r²SCAN predicts that ordered CdS0.6Se0.4 in R3m ((0001) biaxial strain, ε = +2%) has a volume of 27.3 Å³/atom.